Compound; Space group; Case; Method; Result; lab value
MoSi; P213; (001) surface, 9.8 Å film; PBEsol; theoretical E_g 0.00 eV; -
BaSi; #63; (100) face, 5.0 Å thick; r2SCAN+D3(BJ); E_vac − E_F 2.34 eV; -
fluorite-type NiSi2; -; (111) face, 12.4 Å thick; PBE; E_vac − E_F 4.48 eV; NiSi2 (Fm-3m): work function = 5.03 eV
TiVSi2; #71; (100) face, 5.1 Å thick; PBEsol; average DOS within approximately ±0.2 eV of the Fermi level 0.759 states/eV per atom; -